Simulation summary

At the r²SCAN level, Ag2Co2La7 in Imm2 shows a mean atomic volume of 28.8 Å^3/atom.

At the r²SCAN level, Rh3ScY2 in P4/mmm shows a mean atomic volume of 18.8 Å^3/atom.

At the r²SCAN level, Pt3Ni2Sr in P6/mmm shows a mean atomic volume of 16.9 Å^3/atom.

At the r²SCAN level, IrNi5 in C2/m shows a mean atomic volume of 11.3 Å^3/atom.

According to r²SCAN, NbGaAl in Cmcm has a mean atomic volume of 16.2 Å^3/atom.

According to r²SCAN, Sn3Zr5O in P63/mcm has a mean atomic volume of 19.8 Å^3/atom.

According to r²SCAN, Co2La3Si2 in Pbcm has a mean atomic volume of 21.0 Å^3/atom.

At the r²SCAN+U level, Pu2LiRb3O6 in C2/m shows a mean atomic volume of 17.4 Å^3/atom.